r2SCAN run on InAs in F-43m, in shear on (001) along [100], other stresses relaxed (remark: past the peak, where the crystal may have given way) finished: separation of the indium–arsenic neighbours most extended by the load when sheared to 31.5% strain = 2.714 angstrom